* zinc-blende SiC, oxygen-for-carbon substitution complexed with a carbon antisite on the silicon site, 3C polytype, charge +1, spin 1/2, about C3v symmetry: hybrid DFT (HSE06) total net spin on carbon atoms 0.59 electrons, total net spin on oxygen atoms 0.01 electrons, total net spin on silicon atoms 0.39 electrons
* SiGe (F-43m) with Zn replacing 1.56% of the Ge atoms (3.7×10²⁰ cm⁻³), ordered alloy, periodic array of neutral dopants, at the undoped r2SCAN lattice, no spin-orbit coupling: TASK on r2SCAN geometries (remark: not checked against measurements) shift of the valence band maximum on doping, referenced to the host atomic cores 0.191 eV, spectral weight retained by the valence band edge 81 %, Zn character of the VBM 6.1 %, doping-induced conduction band edge shift (aligned at the host cores) 0.045 eV, unfolded spectral weight of the conduction band minimum 99 %, Zn-projected weight of the conduction-band edge 0.4 %
* Tm-doped m-Hf$_{0.5}$Zr$_{0.5}$O$_2$ (P21/c), 12.5 cat% Tm, with 3.12% compensating O vacancies, stress-free, one quasi-random Hf14Zr14Tm4O62 cell: r2SCAN+rVV10 average Born effective charge of Tm 3.88 e, average Born effective charge of Hf 5.11 e, average Born effective charge of Zr 5.18 e, average Born effective charge of O -2.57 e
* amorphous Ga$_2$O$_3$ (a-Ga$_2$O$_3$), O atom (bonded to 4 Ga; 3.04 Å from the defect) at interstitial H (charge +1; as a hydroxyl; nearest metals Ga at 2.4 Å, Ga at 2.5 Å, Ga at 2.5 Å, Ga at 2.6 Å and Ga at 3.0 Å): DFT (r2SCAN) (remark: such values missed their lab check; a learned potential made the glass) nuclear quadrupole coupling constant C_Q of ¹⁷O -3.68 MHz, η$_Q$ 0.65
* β-Ga$_2$O$_3$ (C2/m) with substitutional Re_Ga at a concentration of 3.2×10²¹ cm⁻³ (8.33% of Ga sites), periodic array of neutral dopants, site beside 6 O, at the undoped r2SCAN lattice, no spin-orbit coupling: LAK on r2SCAN geometries (remark: the same calculation in HSE06 missed its lab check; dopant states pin the Fermi level, so the carrier count is an estimate) computed bandgap shift upon doping, measured between the host-like band edges 0.254 eV
* clean Si(001)-2×1, band of the wag of BH2 bonded to C and Si (one mode per cell) at the reacting site after the step BH3(g) → BH2* + H* (at the two atoms of one dimer (bare Si and bare C)), 2.4 nm² cell: rev-vdW-DF2 (remark: not checked against measurements; the product may have lower forms) absolute IR intensity A per cell (E-field perpendicular to the surface) 2.0 km/mol
* amorphous oxide of In and Ga in the atomic ratio 1:2, O atom (bonded to 1 In and 2 Ga; 3.83 Å from the defect) at interstitial H (charge -1; as a hydroxyl; nearest metals Ga at 2.5 Å, Ga at 2.6 Å, In at 2.6 Å, Ga at 2.8 Å and In at 2.8 Å): DFT (r2SCAN) (remark: not checked against measurements; a learned potential made the glass; metals trap two of the electrons, and in HSE06 such forms are almost never as stable as charge +1; includes a lasting rearrangement of the glass; without the cell's charged background, about 0.2 eV higher per unit of positive charge; with the core hole its sign may differ) initial-state ΔBE(O 1s) vs. the O mean in the defect-free film 0.22 eV, ΔE$_B$(O 1s, initial state) with respect to the same site in the defect-free cell 0.01 eV
* loss of one O atom from adsorbed RuO(CH$_2$CHCHCH$_2$) to the Ru(10-15) surface, leaving Ru(CH$_2$CHCHCH$_2$)* and O*, at an oxygen precoverage of 8.9 atoms per nm², 1.35 nm² cell: RPBE//rev-vdW-DF2 (remark: this method puts whole depositions too far uphill; the layer rearranges into a higher form than its reference, and a lower one may exist; the search may have missed a lower arrangement of the layer) ΔE$_{rxn}$ (species adsorbed separately) -0.35 eV
* CuBe in Pm-3m, in shear on (110) along [001], other stresses relaxed: DFT (r2SCAN) (remark: past the first instability in r2SCAN) relative volume change at 14% shear strain 1.3 %, relative volume change at 17.5% shear strain 2.0 %, relative volume change at 21% shear strain 2.7 %, relative volume change at 24.5% shear strain 3.6 %, relative volume change at 28% shear strain 4.5 %
* reaction SiCl$_4$* → SiCl$_3$* + Cl* on Si-terminated CoSi$_2$(111) precovered with 3.4 (Cp) per nm², 1.49 nm² cell: harmonic transition-state theory on r2SCAN+rVV10//rev-vdW-DF2 (remark: the same calculation in rev-vdW-DF2 missed its lab check on clean surfaces' barriers; the barrier may be too high, as the path starts above the reactants' lowest state; the surface itself rearranges; the layer rearranges into a higher form than its reference, and a lower one may exist; the search may have missed a lower arrangement of the layer; the barrier may be too low, as DFT didn't follow the whole path; may be too fast, as any rise to the separated fragments isn't counted) lg(k$_{fwd}$/s⁻¹) at 200 °C -6.7, lg(k$_{fwd}$/s⁻¹) at 300 °C -3.2, lg(k$_{fwd}$/s⁻¹) at 400 °C -0.7, common logarithm of the reaction probability per surface collision from the gas phase at 300 °C, layer blocking not included -15.2
* amorphous In-Ga-Zn oxide (In:Ga:Zn = 1:3:6), O atom (bonded to 1 In, 1 Ga and 2 Zn; 2.70 Å from the defect) at interstitial H (charge -1; as H on metal; nearest metals Zn at 1.7 Å, Ga at 1.9 Å, Ga at 2.8 Å, In at 2.8 Å and Zn at 2.9 Å): HSE06 on r2SCAN geometries (remark: such values missed their lab check; a learned potential made the glass; usually not the lowest form at this charge) nuclear quadrupole coupling constant C_Q of ¹⁷O 1.84 MHz
* centrosymmetric orthorhombic (Pbcn) HfO$_2$ with Al dopants on 9.38% and V dopants on 9.38% of the metal sites, stress-free, one quasi-random Hf26Al3V3O64 cell: HSE06 on r2SCAN+rVV10 geometries (remark: not checked against measurements) relative energy (polar Pca2_1 phase = 0) -55.8 meV per formula unit